Relaxed structures from a DFT study of the etch step (*Si)2(*SiH)Si(NH2) + HCl(g) → (*Si)2SiCl(NH2) + *SiH2 (HCl breaking the Si-Si dimer bond) on Si(100)-(2×1), with one NH2 and one H on each dimer, and every NH2 on the same side of the row

They can include metastable forms, forms that only their symmetry keeps from distorting, and reference structures, such as a clean host or a free molecule. Many lattices were held, and may come from another functional. Learned potentials proposed many of the starting structures, and made any amorphous part.

A slab (1 Cl, 29 H, 4 N and 56 Si atoms), relaxed in r2SCAN+rVV10 with the first 32 atoms held:
90
Lattice="10.8715 0 0 0 10.8715 0 0 0 25" pbc="T T F"
H 0.806 0.806 6.005
H 6.239 0.804 6
H 1.912 1.912 6.005
H 7.35 1.914 6
H 3.524 3.524 6.005
H 8.957 3.522 6
H 4.63 4.63 6.005
H 10.068 4.632 6
H 0.804 6.239 6
H 6.242 6.242 6.005
H 7.348 7.348 6.005
H 1.914 7.35 6
H 3.522 8.957 6
H 8.959 8.959 6.005
H 4.632 10.068 6
H 10.066 10.066 6.005
Si 0 0 6.928
Si 5.436 0 6.928
Si 2.718 2.718 6.928
Si 8.154 2.718 6.928
Si 0 5.436 6.928
Si 5.436 5.436 6.928
Si 2.718 8.154 6.928
Si 8.154 8.154 6.928
Si 4.077 1.359 8.287
Si 9.513 1.359 8.287
Si 1.359 4.077 8.287
Si 6.795 4.077 8.287
Si 4.077 6.795 8.287
Si 9.513 6.795 8.287
Si 1.359 9.513 8.287
Si 6.795 9.513 8.287
Si 8.132 0.027 9.643
Si 5.464 2.7 9.643
Si 10.842 2.742 9.639
Si 8.166 5.414 9.644
Si 2.699 5.46 9.643
Si 0.026 8.136 9.642
Si 5.414 8.17 9.643
Si 2.742 10.838 9.638
Si 1.348 1.345 10.897
Si 4.093 4.092 10.921
Si 6.787 6.791 10.931
Si 9.514 9.517 10.916
Si 6.799 1.365 11.084
Si 9.499 4.074 11.076
Si 1.368 6.803 11.077
Si 4.077 9.501 11.08
Si 10.87 0.005 12.243
Si 2.734 2.69 12.181
Si 8.165 8.148 12.223
Si 5.435 5.443 12.283
Si 10.859 5.448 12.446
Si 8.151 2.723 12.501
Si 2.729 8.143 12.501
Si 5.448 10.854 12.459
Si 1.423 3.982 13.625
Si 4.014 1.419 13.68
Si 9.432 6.857 13.718
Si 6.891 9.438 13.701
Si 1.281 9.583 13.724
Si 9.595 1.295 13.75
Si 6.729 4.158 13.772
Si 4.181 6.757 13.804
Si 3.224 4.863 14.832
Si 2.228 0.507 14.915
Si 0.55 2.238 14.939
Si 4.933 3.175 14.945
Si 10.353 8.656 14.926
Si 7.662 5.952 14.992
Si 6.004 7.708 15.037
Si 8.656 10.382 14.972
H 2.605 0.157 16.321
H 5.223 2.712 16.328
H 8.15 5.574 16.348
H 10.74 8.272 16.322
N 0.354 2.846 16.585
N 2.577 5.136 16.563
N 5.801 8.37 16.617
N 8.318 10.846 16.608
H 10.448 3.49 16.703
H 2.036 5.994 16.658
H 5.327 9.259 16.709
H 7.918 0.891 16.765
H 1.972 4.347 16.844
H 3.467 5.215 17.174
H 7.828 10.159 17.172
H 0.256 2.125 17.295
H 5.516 7.7 17.331
Cl 5.309 5.39 17.573

A slab (28 H, 4 N and 56 Si atoms), relaxed in r2SCAN+rVV10 with the first 32 atoms held:
88
Lattice="10.8715 0 0 0 10.8715 0 0 0 25" pbc="T T F"
H 0.806 0.806 6.005
H 6.239 0.804 6
H 1.912 1.912 6.005
H 7.35 1.914 6
H 3.524 3.524 6.005
H 8.957 3.522 6
H 4.63 4.63 6.005
H 10.068 4.632 6
H 0.804 6.239 6
H 6.242 6.242 6.005
H 7.348 7.348 6.005
H 1.914 7.35 6
H 3.522 8.957 6
H 8.959 8.959 6.005
H 4.632 10.068 6
H 10.066 10.066 6.005
Si 0 0 6.928
Si 5.436 0 6.928
Si 2.718 2.718 6.928
Si 8.154 2.718 6.928
Si 0 5.436 6.928
Si 5.436 5.436 6.928
Si 2.718 8.154 6.928
Si 8.154 8.154 6.928
Si 4.077 1.359 8.287
Si 9.513 1.359 8.287
Si 1.359 4.077 8.287
Si 6.795 4.077 8.287
Si 4.077 6.795 8.287
Si 9.513 6.795 8.287
Si 1.359 9.513 8.287
Si 6.795 9.513 8.287
Si 8.13 0.023 9.642
Si 5.458 2.696 9.642
Si 10.849 2.741 9.642
Si 8.176 5.413 9.642
Si 2.695 5.458 9.642
Si 0.023 8.131 9.641
Si 5.413 8.177 9.642
Si 2.74 10.849 9.641
Si 1.36 1.359 10.916
Si 4.076 4.077 10.918
Si 6.795 6.795 10.917
Si 9.512 9.512 10.915
Si 6.794 1.36 11.079
Si 9.512 4.077 11.08
Si 1.359 6.795 11.079
Si 4.076 9.513 11.08
Si 2.721 2.714 12.235
Si 5.438 5.434 12.234
Si 8.158 8.15 12.233
Si 0.003 10.869 12.231
Si 8.159 2.712 12.478
Si 0.006 5.43 12.478
Si 2.723 8.147 12.478
Si 5.441 10.866 12.477
Si 9.605 1.293 13.723
Si 4.008 1.426 13.722
Si 1.452 4.014 13.724
Si 6.725 4.146 13.718
Si 4.169 6.731 13.727
Si 9.444 6.863 13.721
Si 6.888 9.449 13.721
Si 1.288 9.582 13.716
Si 2.207 0.505 14.93
Si 4.928 3.226 14.931
Si 7.644 5.942 14.931
Si 10.363 8.663 14.931
Si 0.522 2.237 14.963
Si 3.241 4.955 14.966
Si 5.962 7.674 14.964
Si 8.674 10.39 14.963
H 2.58 0.123 16.33
H 5.304 2.85 16.331
H 8.018 5.565 16.332
H 10.743 8.287 16.33
N 8.359 0.013 16.606
N 0.222 2.719 16.611
N 2.932 5.444 16.61
N 5.668 8.165 16.612
H 7.842 0.878 16.715
H 10.619 3.604 16.748
H 2.442 6.322 16.733
H 5.149 9.026 16.736
H 10.667 2.019 17.208
H 2.512 4.744 17.212
H 5.278 7.455 17.223
H 7.947 10.179 17.207

A slab (1 Cl, 29 H, 4 N and 56 Si atoms), relaxed in r2SCAN+rVV10 with the first 32 atoms held:
90
Lattice="10.8715 0 0 0 10.8715 0 0 0 25" pbc="T T F"
H 0.806 0.806 6.005
H 6.239 0.804 6
H 1.912 1.912 6.005
H 7.35 1.914 6
H 3.524 3.524 6.005
H 8.957 3.522 6
H 4.63 4.63 6.005
H 10.068 4.632 6
H 0.804 6.239 6
H 6.242 6.242 6.005
H 7.348 7.348 6.005
H 1.914 7.35 6
H 3.522 8.957 6
H 8.959 8.959 6.005
H 4.632 10.068 6
H 10.066 10.066 6.005
Si 0 0 6.928
Si 5.436 0 6.928
Si 2.718 2.718 6.928
Si 8.154 2.718 6.928
Si 0 5.436 6.928
Si 5.436 5.436 6.928
Si 2.718 8.154 6.928
Si 8.154 8.154 6.928
Si 4.077 1.359 8.287
Si 9.513 1.359 8.287
Si 1.359 4.077 8.287
Si 6.795 4.077 8.287
Si 4.077 6.795 8.287
Si 9.513 6.795 8.287
Si 1.359 9.513 8.287
Si 6.795 9.513 8.287
Si 8.132 0.026 9.644
Si 5.464 2.697 9.642
Si 10.843 2.742 9.639
Si 8.167 5.415 9.644
Si 2.699 5.46 9.643
Si 0.023 8.137 9.642
Si 5.414 8.171 9.643
Si 2.744 10.838 9.638
Si 1.35 1.345 10.896
Si 4.092 4.087 10.917
Si 6.79 6.794 10.932
Si 9.511 9.517 10.92
Si 6.798 1.364 11.084
Si 9.499 4.073 11.076
Si 1.365 6.804 11.075
Si 4.079 9.502 11.081
Si 0 0.005 12.241
Si 2.734 2.689 12.183
Si 8.16 8.153 12.235
Si 5.441 5.433 12.272
Si 10.858 5.449 12.447
Si 8.151 2.721 12.499
Si 2.727 8.145 12.496
Si 5.448 10.856 12.466
Si 1.421 3.982 13.624
Si 9.596 1.296 13.745
Si 4.011 1.418 13.685
Si 9.425 6.851 13.722
Si 6.883 9.44 13.721
Si 1.287 9.587 13.725
Si 6.732 4.158 13.771
Si 4.176 6.744 13.779
Si 3.224 4.862 14.828
Si 2.227 0.509 14.925
Si 0.548 2.238 14.938
Si 4.935 3.176 14.943
Si 10.364 8.647 14.922
Si 7.644 5.96 14.994
Si 5.952 7.709 15.026
Si 8.677 10.375 14.974
H 2.599 0.16 16.33
H 5.226 2.727 16.33
H 8.133 5.579 16.35
H 10.742 8.274 16.324
N 5.491 8.377 16.537
N 0.345 2.857 16.58
N 2.592 5.154 16.559
H 2.061 6.019 16.649
N 8.417 10.846 16.625
H 10.435 3.5 16.686
H 7.866 0.799 16.825
H 1.981 4.375 16.849
H 5.839 9.283 16.813
H 3.485 5.232 17.173
H 0.237 2.139 17.29
H 5.364 7.73 17.312
H 8.253 10.133 17.324
Cl 5.303 5.402 17.622

A slab (28 H, 4 N and 56 Si atoms), relaxed in r2SCAN+rVV10 with the first 32 atoms held:
88
Lattice="10.8715 0 0 0 10.8715 0 0 0 25" pbc="T T F"
H 0.806 0.806 6.005
H 6.239 0.804 6
H 1.912 1.912 6.005
H 7.35 1.914 6
H 3.524 3.524 6.005
H 8.957 3.522 6
H 4.63 4.63 6.005
H 10.068 4.632 6
H 0.804 6.239 6
H 6.242 6.242 6.005
H 7.348 7.348 6.005
H 1.914 7.35 6
H 3.522 8.957 6
H 8.959 8.959 6.005
H 4.632 10.068 6
H 10.066 10.066 6.005
Si 0 0 6.928
Si 5.436 0 6.928
Si 2.718 2.718 6.928
Si 8.154 2.718 6.928
Si 0 5.436 6.928
Si 5.436 5.436 6.928
Si 2.718 8.154 6.928
Si 8.154 8.154 6.928
Si 4.077 1.359 8.287
Si 9.513 1.359 8.287
Si 1.359 4.077 8.287
Si 6.795 4.077 8.287
Si 4.077 6.795 8.287
Si 9.513 6.795 8.287
Si 1.359 9.513 8.287
Si 6.795 9.513 8.287
Si 8.131 0.024 9.643
Si 5.461 2.695 9.64
Si 10.848 2.741 9.643
Si 8.176 5.411 9.641
Si 2.695 5.458 9.641
Si 0.021 8.135 9.642
Si 5.413 8.177 9.642
Si 2.739 10.848 9.642
Si 1.356 1.357 10.918
Si 4.082 4.079 10.913
Si 6.797 6.795 10.915
Si 9.513 9.517 10.921
Si 6.797 1.361 11.081
Si 9.507 4.072 11.081
Si 1.357 6.797 11.076
Si 4.077 9.513 11.079
Si 10.868 0.004 12.246
Si 2.734 2.706 12.221
Si 5.441 5.434 12.233
Si 8.16 8.148 12.232
Si 8.156 2.71 12.49
Si 0 5.431 12.468
Si 2.723 8.148 12.475
Si 5.444 10.867 12.475
Si 4.01 1.424 13.722
Si 1.438 3.993 13.689
Si 6.724 4.153 13.725
Si 4.145 6.708 13.722
Si 9.439 6.854 13.722
Si 6.862 9.422 13.715
Si 1.296 9.586 13.717
Si 9.576 1.275 13.753
Si 2.199 0.52 14.925
Si 0.487 2.25 14.949
Si 4.926 3.229 14.931
Si 7.642 5.948 14.944
Si 10.376 8.65 14.92
Si 3.198 4.915 14.952
Si 5.918 7.642 14.962
Si 8.646 10.327 14.968
H 2.576 0.14 16.326
H 5.296 2.856 16.334
H 8.016 5.574 16.342
H 10.746 8.286 16.328
N 0.026 2.87 16.5
N 2.673 5.209 16.594
N 5.413 7.982 16.597
N 8.178 10.553 16.635
H 1.859 5.806 16.689
H 4.529 8.469 16.69
H 7.479 0.383 16.846
H 0.734 3.391 17.006
H 10.352 2.298 17.129
H 3.394 5.547 17.224
H 6.104 8.452 17.172
H 8.911 10.578 17.332

A slab (1 Cl, 29 H, 4 N and 56 Si atoms), relaxed in r2SCAN+rVV10 with the first 32 atoms held:
90
Lattice="10.8715 0 0 0 10.8715 0 0 0 25" pbc="T T F"
H 0.806 0.806 6.005
H 6.239 0.804 6
H 1.912 1.912 6.005
H 7.35 1.914 6
H 3.524 3.524 6.005
H 8.957 3.522 6
H 4.63 4.63 6.005
H 10.068 4.632 6
H 0.804 6.239 6
H 6.242 6.242 6.005
H 7.348 7.348 6.005
H 1.914 7.35 6
H 3.522 8.957 6
H 8.959 8.959 6.005
H 4.632 10.068 6
H 10.066 10.066 6.005
Si 0 0 6.928
Si 5.436 0 6.928
Si 2.718 2.718 6.928
Si 8.154 2.718 6.928
Si 0 5.436 6.928
Si 5.436 5.436 6.928
Si 2.718 8.154 6.928
Si 8.154 8.154 6.928
Si 4.077 1.359 8.287
Si 9.513 1.359 8.287
Si 1.359 4.077 8.287
Si 6.795 4.077 8.287
Si 4.077 6.795 8.287
Si 9.513 6.795 8.287
Si 1.359 9.513 8.287
Si 6.795 9.513 8.287
Si 8.134 0.022 9.64
Si 5.458 2.704 9.64
Si 10.85 2.736 9.645
Si 8.17 5.409 9.641
Si 2.697 5.463 9.642
Si 0.033 8.133 9.639
Si 5.409 8.176 9.645
Si 2.734 10.844 9.642
Si 1.348 1.342 10.923
Si 4.081 4.088 10.92
Si 6.778 6.779 10.918
Si 9.534 9.525 10.91
Si 6.794 1.362 11.067
Si 9.509 4.074 11.077
Si 1.379 6.812 11.082
Si 4.06 9.502 11.084
Si 2.738 2.693 12.204
Si 8.187 8.128 12.183
Si 5.406 5.456 12.275
Si 0.008 10.858 12.276
Si 5.42 0.008 12.45
Si 0.021 5.436 12.447
Si 8.151 2.707 12.477
Si 2.719 8.16 12.529
Si 6.893 9.443 13.618
Si 9.571 1.288 13.75
Si 4 1.426 13.725
Si 1.444 3.985 13.651
Si 6.709 4.129 13.713
Si 9.479 6.871 13.695
Si 4.109 6.72 13.825
Si 1.303 9.595 13.794
Si 6.042 7.62 14.817
Si 0.487 2.265 14.932
Si 4.916 3.223 14.943
Si 7.704 5.905 14.883
Si 8.628 10.326 14.931
Si 2.194 0.557 14.96
Si 3.154 4.885 14.992
Si 10.363 8.654 14.958
H 5.309 2.824 16.332
H 8.015 5.617 16.32
H 2.555 0.311 16.381
H 10.641 8.272 16.374
N 0.005 2.852 16.5
N 2.494 5.129 16.582
H 1.484 5.236 16.56
N 5.873 8.218 16.585
Cl 2.947 8.341 16.587
N 7.988 10.528 16.575
H 7.396 0.472 16.706
H 4.832 8.462 16.727
H 6.504 9.023 16.749
H 10.219 2.293 17.028
H 2.847 5.971 17.039
H 0.753 3.165 17.11
H 6.099 7.495 17.265
H 8.681 10.52 17.317

A slab (28 H, 4 N and 56 Si atoms), relaxed in r2SCAN+rVV10 with the first 32 atoms held:
88
Lattice="10.8715 0 0 0 10.8715 0 0 0 25" pbc="T T F"
H 0.806 0.806 6.005
H 6.239 0.804 6
H 1.912 1.912 6.005
H 7.35 1.914 6
H 3.524 3.524 6.005
H 8.957 3.522 6
H 4.63 4.63 6.005
H 10.068 4.632 6
H 0.804 6.239 6
H 6.242 6.242 6.005
H 7.348 7.348 6.005
H 1.914 7.35 6
H 3.522 8.957 6
H 8.959 8.959 6.005
H 4.632 10.068 6
H 10.066 10.066 6.005
Si 0 0 6.928
Si 5.436 0 6.928
Si 2.718 2.718 6.928
Si 8.154 2.718 6.928
Si 0 5.436 6.928
Si 5.436 5.436 6.928
Si 2.718 8.154 6.928
Si 8.154 8.154 6.928
Si 4.077 1.359 8.287
Si 9.513 1.359 8.287
Si 1.359 4.077 8.287
Si 6.795 4.077 8.287
Si 4.077 6.795 8.287
Si 9.513 6.795 8.287
Si 1.359 9.513 8.287
Si 6.795 9.513 8.287
Si 8.13 0.022 9.642
Si 5.459 2.693 9.641
Si 10.849 2.742 9.642
Si 8.175 5.416 9.643
Si 2.694 5.458 9.641
Si 0.019 8.132 9.642
Si 5.414 8.177 9.643
Si 2.744 10.848 9.641
Si 1.362 1.358 10.913
Si 4.077 4.074 10.914
Si 6.796 6.798 10.921
Si 9.508 9.51 10.92
Si 6.794 1.357 11.08
Si 9.51 4.078 11.079
Si 1.358 6.796 11.076
Si 4.081 9.514 11.081
Si 2.726 2.71 12.232
Si 5.44 5.428 12.228
Si 8.149 8.159 12.249
Si 0.008 10.864 12.225
Si 8.155 2.714 12.475
Si 0.002 5.434 12.476
Si 2.725 8.147 12.471
Si 5.448 10.864 12.486
Si 9.596 1.284 13.707
Si 4.008 1.425 13.723
Si 1.433 3.995 13.712
Si 6.722 4.144 13.722
Si 4.144 6.704 13.711
Si 9.439 6.862 13.725
Si 1.298 9.582 13.713
Si 6.868 9.437 13.757
Si 2.2 0.515 14.923
Si 4.924 3.229 14.935
Si 7.646 5.936 14.937
Si 10.374 8.659 14.925
Si 0.481 2.235 14.953
Si 3.2 4.923 14.96
Si 5.919 7.62 14.96
Si 8.688 10.382 14.962
H 2.574 0.129 16.322
H 5.304 2.856 16.335
H 8.008 5.569 16.341
H 10.748 8.295 16.331
N 10.81 2.758 16.511
N 8.458 0.024 16.619
N 2.678 5.245 16.594
N 5.398 7.858 16.612
H 1.808 5.76 16.679
H 7.75 0.73 16.788
H 4.621 8.494 16.755
H 10.268 2.091 17.048
H 0.607 3.243 17.099
H 3.372 5.681 17.193
H 6.114 8.051 17.301
H 8.379 10.171 17.322
